1. solid C16H48O2Si8 (SMILES C[Si](C)(C)O[Si]1(C)[Si](C)(C)[Si](C)(C)[Si](C)(O[Si](C)(C)C)[Si](C)(C)[Si]1(C)C), molecular crystal, space group P21/c, 2 formula units per primitive cell: r²SCAN+rVV10//rev-vdW-DF2 (remark: the same calculation in rev-vdW-DF2 missed its lab check on differences between like compounds) static sublimation energy (no vibrations) 131.9 kJ/mol, sublimation enthalpy at 298 K (estimated as the static energy minus 2RT) 126.9 kJ/mol
2. Ru(C2H5)Cp(CO)2 adsorbed on Ru(0001) precovered with 7.5 O per nm², 1.59 nm² cell: r²SCAN+rVV10//rev-vdW-DF2 (remark: the same calculation in rev-vdW-DF2 missed its lab check on clean surfaces; an adsorbed state may be short-lived) adsorption energy (negative if bound) -2.23 eV, change in adsorption energy from the clean surface (positive if weaker) 1.08 eV
3. gas-phase dissociative ionization e⁻ + SiMe3(iBu) → SiMe2(iBu)⁺ + CH3 + 2 e⁻: ωB97M-V//ωB97X-D3(BJ) (remark: not checked against measurements) thermochemical threshold energy at 0 K 9.78 eV
4. the gas-phase dissociative electron attachment e⁻ + Rh(acac)(C2H4) → Rh(acac)⁻ + C2H4, acac: acetylacetonato: PBE0-D3(BJ)//ωB97X-D3(BJ) (remark: not checked against measurements; a ground state's spin is unsure) thermochemical threshold energy at 0 K 1.31 eV
5. bare Mo(110), Cl atom (in Cl3Ti; bonded to Ti, and to 2 Mo of the surface; Cl-Ti 2.46 Å, Cl-surface Mo 2.56 to 2.87 Å) of the adsorbed product of the step TiCl4 → TiCl3* + Cl*, coverage 0.89 per nm²: r²SCAN on r²SCAN+rVV10 geometries (remark: the product may have lower forms) Bader charge of Cl (ground state) -0.68 e, Bader charge of Cl (with the core hole, counting its charge) -0.11 e, adsorbate's gain of Bader electrons with the core hole (which overstates the charge transfer) 0.59
6. amorphous InGaZnO4, reaction In-O + H2O → In-OH + H-O of one molecule with one In-O bond, at one 2.27 Å bond picked as typical, with the attacked In bonded to 6 O, and the leaving O to 2 Ga, 1 Zn and 1 In at angles of 95°, 96° and 96° to the bond: r²SCAN+rVV10 (remark: this method missed its lab check on reaction energies; a learned potential made the glass; other bonds change too; the search is unsure in glasses with a metal; the attacked bond doesn't fully break) free energy of reaction (each gas at 1 bar, 25 °C) 1.14 eV, free energy of reaction (each gas at 1 bar, 400 °C) 1.77 eV, free energy of reaction (each gas at 1 bar, 900 °C) 2.57 eV
7. gaseous Ge(hmds)⁻, triplet, anion of: (bis(trimethylsilyl)amido)germanium: PBE0-D3(BJ)//ωB97X-D3(BJ) (remark: the singlet is spin-contaminated, so the true gap is probably about twice this) electronic energy of the singlet relative to the triplet 0.21 eV
8. gaseous ZrF(OH)⁺, doublet, cation of: fluoro(hydroxo)zirconium: ωB97X-D3(BJ) zero-point energy 0.401 eV
9. α-cristobalite SiO2(101) with 4.9 single silanols per nm², N atom (in C6H18N3Sn; bonded to 2 C and Sn; accepting an H bond from O; one of 2 alike) of the adsorbed product of the step O-H* + Sn(NMe2)4 → O-Sn(NMe2)3* + HNMe2, coverage 0.61 per nm²: r²SCAN+rVV10 (remark: the product may have lower forms) shortest bond length N-C 1.46 Å, longest bond length N-C 1.47 Å, bond length N-Sn 2.05 Å, hydrogen-bond length from H to its acceptor (accepted from O) 1.65 Å, height above the adsorbate-free surface's top heavy atom 1.9 Å
10. Ge-I, substitutional Ag dopant (Ag_Ge), net spin 0 μB at charge +1 and 1 μB at charge 0: r2SCAN meta-GGA (remark: the spin is unsure; depends on the cell's size; such energies were too low in their lab check) vertical emission energy if radiative (electron capture at charge +1) 0.38 eV, vertical photoionization energy (electron release from charge 0) 0.43 eV, vertical photoionization energy (hole release from charge +1) 0.07 eV
11. amorphous In2O3, O atom (of a hydroxyl; neighbours In at 2.21 Å (which has 5 O), In at 2.22 Å (5 O), In at 2.28 Å (5 O); H at 0.972 Å; 0.97 Å from the defect) at an O vacancy holding two H (charge +2; as one H on metal and a hydroxyl; the missing O was bonded to 4 In; nearest metals In at 2.1 Å, In at 2.5 Å, In at 2.8 Å, In at 2.9 Å and In at 3.5 Å): r²SCAN ΔSCF (remark: a learned potential made the glass; without the cell's charged background, about 0.2 eV higher per unit of positive charge) core-level O 1s binding-energy shift (relative to its element's mean in the defect-free film) 2.65 eV
12. CH3CHOH adsorbed on Rh(111) precovered with 6.0 Cl per nm², 1.01 nm² cell: r²SCAN+rVV10//rev-vdW-DF2 (remark: the same calculation in rev-vdW-DF2 missed its lab check on clean surfaces; the slab's lower magnetic state isn't used) formation energy (against CH4(g), H2O(g) and H2(g)) 1.46 eV, change in adsorption energy from the clean surface (positive if weaker) 0.16 eV